Calculated properties

Task: estimate the vdW-DF3-opt2 result for HfSn₂Te₆ (space group No. 164).
Answer: density of states within about 0.2 eV of the Fermi energy 0.465 states/eV per atom

Q: What does PBEsol+D3 give for AuCu₂SbS₄ (space group No. 121)?
A: The density of states within about 0.2 eV of the Fermi energy is 0.155 states/eV per atom.

Q: What does PBEsol give for Sc₄C₂SbAs (space group No. 187)?
A: The density of states within about 0.2 eV of the Fermi energy is 0.285 states/eV per atom, the G_Hill is 59.97 GPa, the modulus of elasticity (Hill average) is 152.5 GPa, the C11 is 183.3 GPa, the C12 is 78.94 GPa and the C13 is 68.40 GPa.

Q: What does LAK give for Be₂Ta (space group No. 191)?
A: The density of states within about 0.2 eV of the Fermi energy is 0.281 states/eV per atom and the mean magnitude of the group velocity on the Fermi surface is 6.138 10⁵ m/s.

Q: What does HSE06 give for AgSnBi (space group No. 216)?
A: The density of states within about 0.2 eV of the Fermi energy is 0.265 states/eV per atom and the mean magnitude of the group velocity on the Fermi surface is 6.541 10⁵ m/s.

Task: estimate the r2SCAN result for Ti₃Mn₂Fe (space group No. 123) (remark: doubtful).
Answer: density of states within about 0.2 eV of the Fermi energy 0.742 states/eV per atom, degree of spin polarisation around EF -55.09 % and maximum local spin moment 1.988 Bohr magnetons

Task: estimate the PBEsol result for Sr₂CaRuO₆ (space group No. 87).
Answer: density of states within about 0.2 eV of the Fermi energy 0.423 states/eV per atom, degree of spin polarisation around EF 82.54 % and maximum local spin moment 1.056 Bohr magnetons

Q: What does WC give for SrYPt₂ (space group No. 38)?
A: The density of states within about 0.2 eV of the Fermi energy is 0.461 states/eV per atom and the mean magnitude of the group velocity on the Fermi surface is 5.001 10⁵ m/s.

Q: What does PBEsol give for CdPtSn₂O₆ (space group No. 65) (+1.5% strain along [001], no Poisson relaxation)?
A: The density of states within about 0.2 eV of the Fermi energy is 0.077 states/eV per atom, the strain energy per atom is 2.287 meV per atom and the applied uniaxial stress (σ > 0 for tension) is 3.820 GPa.

Q: What does LDA give for Hf₂RuRh (space group No. 225)?
A: The density of states within about 0.2 eV of the Fermi energy is 0.724 states/eV per atom.

Task: estimate the MGGAC result for Ga₃NPSb (space group No. 156) (+2.25% shear, axes [0001] and [112̄0]).
Answer: density of states within about 0.2 eV of the Fermi energy 0.129 states/eV per atom

Task: estimate the SG4 result for Ag₆Zn (space group No. 12).
Answer: density of states within about 0.2 eV of the Fermi energy 0.275 states/eV per atom

Q: What does rev-vdW-DF2 give for ScTa₂Al₄ (space group No. 139)?
A: The density of states within about 0.2 eV of the Fermi energy is 0.420 states/eV per atom.

Q: What does LDA give for ordered Ga₀.₆In₀.₄P₀.₈Sb₀.₂ (space group No. 44) (in the Ga₃In₂As₄Sb lattice)?
A: The density of states within about 0.2 eV of the Fermi energy is 0.046 states/eV per atom.

Task: estimate the HSE06 result for SnC (space group Imm2) (on the lattice of GeC).
Answer: density of states within about 0.2 eV of the Fermi energy 0.064 states/eV per atom

Task: estimate the HSE06 result for TiMo₇ (space group No. 123).
Answer: density of states within about 0.2 eV of the Fermi energy 0.405 states/eV per atom

Q: What does r2SCAN give for Mg2Ti2Au2AgZn (space group P-4m2)?
A: The density of states within about 0.2 eV of the Fermi energy is 0.373 states/eV per atom.

Q: What does r2SCAN give for AgFeSb (space group No. 129)?
A: The density of states within about 0.2 eV of the Fermi energy is 0.512 states/eV per atom, the degree of spin polarisation around EF is -39.68 % and the maximum local spin moment is 2.926 Bohr magnetons.

Q: What does r²SCAN+SOC give for La₂CdCu (space group No. 123)?
A: The density of states within about 0.2 eV of the Fermi energy is 0.919 states/eV per atom and the mean magnitude of the group velocity on the Fermi surface is 3.596 10⁵ m/s.

Task: estimate the PBEsol+SOC result for Zr₂As (space group No. 139) (ε_[001] = +1%, uniaxial).
Answer: density of states within about 0.2 eV of the Fermi energy 0.618 states/eV per atom

Task: estimate the vdW-DF result for Ta₃AlC (space group No. 63) (in the Ta₃GaC lattice).
Answer: density of states within about 0.2 eV of the Fermi energy 0.384 states/eV per atom

Q: What does LDA give for Y₂Ni₃P₄ (space group No. 115)?
A: The density of states within about 0.2 eV of the Fermi energy is 0.304 states/eV per atom.

Q: What does WC give for Ti₄PdHg (space group No. 123) (in the Zr₄PdHg lattice)?
A: The density of states within about 0.2 eV of the Fermi energy is 1.105 states/eV per atom.

Q: What does vdW-DF2 give for Pb₂CuO₂F₂ (space group No. 139)?
A: The density of states within about 0.2 eV of the Fermi energy is 0.130 states/eV per atom.